r2SCAN+rVV10 gives the reaction BCl3 → BCl2* + Cl* (dissociative adsorption) on bare wurtzite ZnO(10-10) (1.34 nm² cell) a highest occupied level of the slab relative to the vacuum level before the reaction of -5.91 eV, an E<sub>LUMO</sub> − E<sub>vac</sub> of the slab before reaction of -4.68 eV and a Δμ<sub>⊥</sub> per cell (TS minus unreacted surface, positive toward vacuum) of -0.24 e Å. RPBE//rev-vdW-DF2 gives the decomposition of adsorbed SiH<sub>3</sub>N(C(CH<sub>3</sub>)(NCH(CH<sub>3</sub>)<sub>2</sub>))(CH(CH<sub>3</sub>)<sub>2</sub>) to adsorbed SiH<sub>2</sub>N(C(CH<sub>3</sub>)(NCH(CH<sub>3</sub>)<sub>2</sub>))(CH(CH<sub>3</sub>)<sub>2</sub>) and an adsorbed hydrogen atom on the Co/Si-terminated (110) surface of CoSi<sub>2</sub> (remark: it probably has a faster way to split; the top lies below the separated reactants or products) a transition-state energy relative to the gas-phase reactant of 1.29 eV. LAK on r2SCAN geometries gives an O atom (bonded to 3 In and 1 Zn; 3.60 Å from the defect) at an O vacancy (charge +2; the missing O was bonded to 4 In; nearest metals In at 2.2 Å, In at 2.3 Å, In at 2.4 Å, In at 2.8 Å and Zn at 3.2 Å) in amorphous oxide of In and Zn in the atomic ratio 1:1 (remark: such values missed their lab check; a learned potential made the glass) a ¹⁷O NMR quadrupolar coupling parameter C_Q of 2.22 MHz. rev-vdW-DF2 predicts that the reaction Ir(EtCp)(chd)* → Ir(chd)* + (EtCp)* on Ir(111) precovered with 5.6 CO per nm² (1.61 nm² cell, chd: 1,3-cyclohexadiene) (remark: this method missed its lab check on clean surfaces' barriers; DFT didn't follow the whole path; the saddle is mainly another motion than the bond's breaking) has a forward activation barrier from the adsorbed reactant of 0.56 eV. HSE06 ΔSCF on r2SCAN+rVV10 geometries predicts that a Cl atom (in Cl4Nb; bonded to Nb, and to Hf of the surface; one of 3 alike) of reacted NbCl5 (split into Cl4Nb (on Hf and O) and Cl (on Hf)) on clean m-HfO<sub>2</sub>(-111) (coverage 0.76 per nm²) (remark: not checked against measurements; other products may be lower) has a Cl 2p3/2 CLS relative to gas-phase NbCl<sub>5</sub> (Cl bonded to Nb, averaged over 5 atoms) of -1.92 eV. optB88-vdW//rev-vdW-DF2 gives the reaction Zr(cyclo[CCHCHCHCH])* → Zr* + cyclo[CCHCHCHCH]* on Al-terminated D023-ZrAl3(110) (remark: this method puts whole depositions too far uphill) a reaction energy at infinite separation of the adsorbed species of 1.63 eV. HSE06 on r2SCAN geometries gives an H atom (neighbours In at 1.82 Å (which has 4 O), In at 1.89 Å (3 O); nearest O at 2.65 and 2.82 Å) at an O vacancy holding two H (charge 0; as two H on metals; the missing O was bonded to 4 In; nearest metals In at 1.7 Å, In at 2.4 Å, In at 2.4 Å, In at 2.8 Å and Zn at 3.7 Å) in amorphous oxide of In and Zn in the atomic ratio 2:1 (remark: such values missed their lab check, which had only other elements; a learned potential made the glass; includes a lasting rearrangement of the glass) a ²H quadrupole coupling C_Q (eQV_zz/h) of 0.061 MHz and a quadrupolar asymmetry parameter η<sub>Q</sub> of 0.30. optB88-vdW//rev-vdW-DF2 gives CH<sub>2</sub>C(CH<sub>2</sub>)N adsorbed on (111)-oriented, Ni/Si-terminated NiSi after predeposition of 2.6 Ni atoms per nm² (1.16 nm² cell) (remark: the same calculation in rev-vdW-DF2 missed its lab check on clean surfaces; the surface itself rearranges) an E<sub>ads</sub> − E<sub>ads</sub>(clean surface), positive if weaker of 0.83 eV. HSE06 predicts that the C<sub>B</sub>-V<sub>B</sub> associate in hexagonal boron nitride (at the measured lattice, charge 0, spin 1, about Cs symmetry, nucleus: B with 3 N at 1.40 to 1.46 Å, 1.4 Å from the atom with the most spin) (remark: not fully relaxed; in a test radical the isotropic part was over 25% off the all-electron value) has an isotropic ¹¹B hyperfine coupling constant of -4.38 MHz and an A<sub>dip</sub>(¹¹B) (A∥ = A<sub>iso</sub> + 2A_dip) of 3.44 MHz. HSE06 predicts that a Si vacancy near the interface of SiO2 on 4H-SiC(11-20) (0.7 Å into the 4H-SiC from interface 1, at a site bonded to 3 C + 1 O) (remark: one site in one model; the defect moves or rebonds away from this site; includes a wider rearrangement of the stack; its rebonding leaves an atom further out short of a bond; this method missed its lab check) has an effective electron correlation energy, U_eff, of the defect in charge state 0 of -0.27 eV, an effective electron correlation energy, U_eff, of the defect in charge state -1 of 0.51 eV and an effective electron correlation energy, U_eff, of the defect in charge state -2 of -0.27 eV. r2SCAN predicts that an extra C atom in amorphous Ir45Ta55 (in one cell, at the most stable site, with nearby atoms Ta 2.11, Ta 2.14, Ta 2.19, Ta 2.22, Ta 2.34, Ta 2.42 Å away, without zero-point energy) (remark: not checked against measurements; a learned potential made the glass) has a heat of solution per atom at the most favorable site, relative to diamond of -1.62 eV. r2SCAN gives an O atom (bonded to 3 In and 1 Zn; 3.88 Å from the defect) at an O vacancy with one H 3.6 Å away (charge -1; as H on metal; the missing O was bonded to 3 In; the metals nearest to the vacant site are Ga at 1.7 Å, In at 1.7 Å, In at 2.3 Å, In at 3.1 Å and In at 3.1 Å) in amorphous 3:1:1 indium-gallium-zinc oxide (remark: not checked against measurements; a learned potential made the glass; it may ionize in a larger cell; metals trap two of the electrons, and in HSE06 such forms are almost never as stable as charge +1; without the cell's charged background, about 0.2 eV higher per unit of positive charge; with the core hole its sign may differ) an O 1s binding energy shift without final-state effects, relative to the O average in the defect-free film of 0.20 eV and an initial-state contribution to the O 1s binding energy shift, referenced to the same atom with no defect present of -0.05 eV. HSE06-D3(BJ)//r2SCAN+rVV10 gives the etch step (*N)SiF3 + HF(g) + NH3(g) → *NH + NH3(g) + SiF4(g) (HF breaking the last Si-N back bond, with NH3 as the proton's relay; once the site has reacted with 2 HF) on NH<sub>2</sub>/NH-terminated a-Si<sub>3</sub>N<sub>4</sub> (4.3 NH<sub>2</sub> nm⁻², 4.3 NH nm⁻²) (at the Si that starts bonded to F at 1.57, F at 1.58, F at 1.59 and N at 1.68 Å, whose 1.68 Å bond breaks, 1.16 nm² cell) (remark: not checked against measurements; one patch of a glass that a learned potential made; one site of one small amorphous model; the reference surface relaxed to a lower form; the surface is metastable, as it has a lower form) a combined adsorption energy E<sub>ads</sub> of both molecules in the pre-reaction complex (negative if favourable) of -1.47 eV. HSE06-D3(BJ)//r2SCAN+rVV10 gives the etch step (*Si)(*SiH)2SiBr + HBr(g) → (*SiH)2SiBr2 + *SiH (HBr breaking the Si-Si back bond) on Si(110), with one H on each top Si atom (1.25 nm² cell) (remark: r2SCAN+rVV10 missed its lab check on barriers) a forward barrier from the adsorbed state of 2.32 eV, a TS energy relative to isolated reactants of 2.05 eV and a reverse barrier height of 2.43 eV. LDA gives Al<sub>2</sub>S<sub>2</sub>Se quintuple layer of α-In<sub>2</sub>Se<sub>3</sub> type (Se-Al-S-Al-S from the top) (the polar form is the one with its fourfold metal below, in a form that is polar, but stacked as AbBaC, on the polar form's lattice) (remark: not checked against measurements) a relative energy (polar phase set to zero) of 5.65 meV per 5-atom cell. HSE06-D3(BJ)//r2SCAN+rVV10 with a ωB97M-V cluster correction gives the etch step (*C)SiH3 + H(g) → *C• + SiH4(g) (H• breaking the last Si-C back bond, from the Si side; once the site has reacted with 2 H2) on 4H-SiC(0001), with one H on each top Si atom (0.98 nm² cell) (remark: r2SCAN+rVV10 missed its lab check on barriers; a lower path may exist; may include the relief of strain in an etched pit; on the hexagonally stacked one of this polytype's two terraces; semilocal DFT tends to lower or remove radicals' barriers) an E<sub>a</sub>,rev (from adsorbed products) of 2.45 eV. LDA on r2SCAN+rVV10 geometries gives Gd in place of Hf paired with a vacancy of O at the 180° domain wall on (100) in polar orthorhombic (Pca21) Hf0.5Zr0.5O2 (with the tetragonal pattern reversed and the polar layers in register, cations ordered in planes that alternate along c, charge +1, defect at (0, 0, 0) and (0.25, -0.25, 0.25) of the non-polar parent's cell, 3-fold O site, one defect per 51 Å² of wall, wall moving with oxygen crossing the cation plane) (remark: not checked against measurements; the wall slides freely from some places; a well on the path isn't counted; uncorrected for its images' field, which can attract the wall) a maximum cumulative energy rise as the domain wall passes the defect, easier direction of 1.362 eV and a highest overall energy barrier for domain-wall motion past the defect in the harder direction of 1.381 eV. LAK on r2SCAN geometries predicts that a Zn atom (bonded to 4 O; to 5 O without the defect; 2.30 Å from the defect) at an O vacancy (charge +2; the missing O was bonded to 1 Ga and 3 Zn; nearest metals Zn at 2.3 Å, Zn at 2.4 Å, Zn at 2.6 Å, Ga at 3.0 Å and Zn at 3.4 Å) in amorphous 2:1:3 indium-gallium-zinc oxide (remark: such values missed their lab check; a learned potential made the glass) has an electric quadrupole interaction constant C_Q(⁶⁷Zn) of -16.2 MHz. DD-PBE0 on HSE06 geometries predicts that the V<sub>Y</sub>-H<sub>i</sub> associate in cubic yttria [Ia-3] (charge -1, spin 1/2, on the Y site with 6 O at a mean 2.28 Å, about C1 symmetry, nucleus: O with 3 Y at 2.15 to 2.19 Å, 3.25 Å from the atom with the most spin, mean of 2 alike) (remark: this charge is never the stable one) has a ¹⁷O isotropic hyperfine coupling constant of -2.71 MHz, an anisotropic part b of the ¹⁷O hyperfine interaction (A∥ = a<sub>iso</sub> + 2b) of -3.12 MHz, an e²qQ/h for ¹⁷O of -1.44 MHz and a N↑ − N↓ in the atom's Voronoi cell of 0.017 electrons. HSE06 predicts that the Be<sub>Ga</sub>-Li<sub>i</sub> associate in β-gallium(III) oxide [C2/m] (in its lowest form at each charge) (remark: the supercell may bias an open shell's anisotropy; not checked against measurements) has a shift of the defect formation energy on -1.5% hydrostatic volume change, q = +1, Fermi level pinned at the valence band maximum of 28 meV, a shift of the defect formation energy on +1.5% hydrostatic volume change, q = +1, Fermi level pinned at the valence band maximum of -30 meV, a formation enthalpy change of the defect in charge state +1 with -2% equibiaxial strain in the (001) plane, Fermi energy at the valence-band edge of -76 meV, a formation enthalpy change of the defect in charge state +1 with +2% equibiaxial strain in the (001) plane, Fermi energy at the valence-band edge of 133 meV, a formation energy relative to the unstrained crystal at -1% strain under [100] uniaxial stress, charge +1, Fermi energy at the valence band edge of 69 meV and a formation energy relative to the unstrained crystal at +1% strain under [100] uniaxial stress, charge +1, Fermi energy at the valence band edge of -74 meV. r2SCAN+rVV10//rev-vdW-DF2 gives the reaction Mo5Si3(s) + MoBr4(g) → 2 Mo3Si(s) + SiBr4(g) (remark: this method missed its lab check, putting depositions too far uphill) an electronic energy change of the reaction, ΔE of -1.17 eV, a Gibbs free energy of reaction at 200 °C and 1 bar partial pressure of each gas of -0.96 eV, a Gibbs free energy of reaction at 300 °C and 1 bar partial pressure of each gas of -0.91 eV and a Gibbs free energy of reaction at 400 °C and 1 bar partial pressure of each gas of -0.87 eV. r2SCAN gives Cl at the Σ5 (001) twist grain boundary in bcc Mo (substituting for Mo 1.4 Å from the boundary plane, one solute atom per 0.99 nm²) (remark: this method missed its lab check; the solute relaxes over 1 Å off that site) an E<sub>seg</sub> relative to a substitutional site in bulk Mo (negative if bound) of -1.91 eV. PBEsol predicts that diffusion of the Al self-interstitial along the coincidence interface of Al3Sc(111) with N-terminated wurtzite AlN(000-1) (matched at 4:13 surface cells, rotated by 13.9°, AlN strained by 3.2% and 3.2%) (remark: the same calculation in r2SCAN missed its lab check; an idealized interface) has a migration barrier along [10-1] of 1.64 eV, a migration barrier along [-12-1] of 1.64 eV, a migration barrier along the easiest direction, referenced to bulk of 1.60 eV and a migration barrier in the easiest direction minus the bulk's, plus the segregation energy of -1.55 eV. HSE06 predicts that a Fe<sub>i</sub> center in 2H-molybdenum ditelluride [P6<sub>3</sub>/mmc] has a shortest Fe–Te bond length, q = +2 of 2.74 Å, a shortest Fe–Mo bond length, q = +1 of 2.36 Å, a shortest Fe–Mo bond length, q = 0 of 2.36 Å and a shortest Fe–Mo bond length, q = -2 of 2.40 Å.